Computed values

Compound  Symmetry  System  Theory  Remark  Result
LaPtSn2  P21/m  Zr substituting for La (15-fold site), 1 in 8  DFT-PBEsol  -  density of states within about 0.4 eV of the Fermi level 0.382 states/eV per atom
CuZnAs  #216  -  PET-OMAD-S (machine-learned potential)  without LO-TO splitting  highest zone-center phonon frequency 190 cm-1
Sr2SeBr2  R-3m  -  HSE06+D3  -  calculated band gap 4.44 eV
RuCoNiAl  -  (100) film, about 7 Å thick, with Ir for the outermost Al  DFT-r2SCAN  -  density of states within about 0.2 eV of the Fermi level 0.761 states/eV per atom; spin polarisation near the Fermi level -21.50 %; largest spin moment on one atom 2.075 μB
In$_7$GaAsSb$_7$  #1  neutral In vacancy ($\mathrm{V_{In}}$) (site 5 of 7), calculated in a cell of 48 atoms  DFT-HSE06  -  calculated gap between filled and empty levels 0.000 eV
MgBe$_3$C$_4$N$_8$  #23  -  DFT-r2SCAN  doubtful  hole mass (harmonic mean over directions) 0.959 m_e
NaMg$_2$AlS$_4$ (100) surface  #121  9.0-Å-thick slab  DFT-r2SCAN  -  ionization energy 6.20 eV
PdAu  #12  Zn substituting for Au ($\mathrm{Zn_{Au}}$), site fraction 1/18  DFT (LDA)  doubtful: it includes the strain energy of another functional's geometry  substitution energy -1.08 eV